With HSE, we obtain for monoclinic AlIn3P2Sb2 in Cm a calculated band gap of 0.81 eV. With r²SCAN, we obtain for monoclinic Sn4Ni3 in C2/m (+1.2% shear strain between [010] and [100]) a density of states within about 0.2 eV of the Fermi level of 0.397 states/eV per atom, an energy relative to the unstrained cell of 0.433 meV/atom and a shear stress of 0.634 GPa. With HSE, we obtain for monoclinic Hg3ZnS2Se2 in C2 an electron effective mass of 0.06 m_e. With LDA, we obtain for rhombohedral AuRb3SeS in R3c a calculated band gap of 1.88 eV.